Simulation summary

When an Au-on-Sn substitution (AuSn) in rutile SnO₂ (P4₂/mnm, #136) (charge -1, spin 1, about D2h symmetry, nucleus: Sn with 6 O at 2.02 to 2.08 Å, 3.2 Å from the atom with the most spin, mean of 2 alike) is calculated with r2SCAN on HSE06 geometries (remark: the ground state is unsure; the isotropic part lacks core polarization), the isotropic ¹¹⁹Sn hyperfine coupling constant A_iso is 84.0 MHz and the anisotropic part (A∥ − a)/2 of the ¹¹⁹Sn hyperfine interaction is -4.14 MHz.
When Sn on Hf's site next to W on Hf's site in monoclinic HfO2 (P21/c) (charge +1, spin 1/2, about C1 symmetry, nucleus: Sn with 6 O at 2.02 to 2.17 Å, part of the defect, 3.65 Å from the atom with the most spin) is calculated with r2SCAN on HSE06 geometries (remark: the isotropic part lacks core polarization), the isotropic ¹¹⁹Sn hyperfine coupling constant A_iso is -129 MHz and the anisotropic part (A∥ − a)/2 of the ¹¹⁹Sn hyperfine interaction is -2.44 MHz.